DFT results

| Crystal | System | Method | Remark | Result |
|---|---|---|---|---|
| gas-phase abstraction Ir(MeCp)(cod) + H → Ir(cyclo[CH2CH2CHCHCH2CHCHCH])(MeCp) + H2 | cod: 1,5-cyclooctadiene | PBE0-D3(BJ)//ωB97X-D3(BJ) | the same calculation in ωB97M-V missed its lab check on transition metals' reaction enthalpies | enthalpy of reaction at 298 K -47.2 kJ mol⁻¹ |
| gas-phase reaction Ga(iPr-amd)3 + H2O → Ga(OH)(iPr-amd)2 + HiPr-amd | iPr-amd: N,N'-diisopropylacetamidinato | r2SCAN-D4//PBE0-D3(BJ) | not checked against measurements | reaction enthalpy at 298 K -5.2 kJ mol⁻¹ |
| gas-phase reaction RhBr3 + SiH4 → RhHBr2 + SiH3Br | - | r2SCAN-D4//PBE0-D3(BJ) | not checked against measurements; a ground state's spin is unsure | reaction enthalpy at 298 K -42.7 kJ mol⁻¹ |
| gas-phase reaction Ta(OtBu)5 + NH3 → Ta(NH2)(OtBu)4 + tBuOH | - | r2SCAN-D4//PBE0-D3(BJ) | not checked against measurements | reaction enthalpy at 298 K 40.8 kJ mol⁻¹ |
| ligand redistribution NbCl5(g) + Al(CH3)3(g) → Nb(CH3)Cl4(g) + Al(CH3)2Cl(g) | - | r2SCAN-D4//ωB97X-D3(BJ) | not checked against measurements | enthalpy of reaction at 298 K -47.2 kJ mol⁻¹ |
| the gas-phase protolysis Pt(MeCp)(CH3)3 + HCl → Pt(CH3)3Cl + MeCpH | MeCpH: 1-methylcyclopentadiene | PBE0-D3(BJ)//ωB97X-D3(BJ) | the same calculation in ωB97M-V missed its lab check on transition metals' reaction enthalpies | enthalpy of reaction at 298 K 43.1 kJ mol⁻¹ |
| gas-phase reaction MoOI4 → MoI4 + O | - | ωB97M-V//PBE0-D3(BJ) | not checked against measurements; spin-contaminated | reaction enthalpy at 298 K 440.5 kJ mol⁻¹ |
| gas-phase reaction FeCp2 + NH3 → FeCp(NH2) + CpH | - | CCSD(T)//PBE0-D3(BJ) | not checked against measurements; a large T1 diagnostic | reaction enthalpy at 298 K 227.6 kJ mol⁻¹ |
| homogeneous gas reaction WOCl4 + HI → W(OH)Cl4I (addition route) | - | PBE0-D3(BJ)//ωB97X-D3(BJ) | not checked against measurements | enthalpy of reaction at 298 K 28.5 kJ mol⁻¹ |
| the gas-phase reaction AlCpCl2 → AlCl2 + Cp | - | PBE0-D3(BJ) | not checked against measurements | reaction enthalpy at 298 K 331.5 kJ mol⁻¹; reaction entropy at 298 K and 1 bar 182 J/(mol K) |
| gas-phase reaction Al(C2H5)2Cl → Al(C2H5) + CH3CH2Cl | - | RPBE//PBE0-D3(BJ) | not checked against measurements | reaction enthalpy at 298 K 292.4 kJ mol⁻¹ |
| gas-phase reaction SbEt3 → SbHEt2 + C2H4 | - | r2SCAN-D4//PBE0-D3(BJ) | not checked against measurements | reaction enthalpy at 298 K 112.3 kJ mol⁻¹ |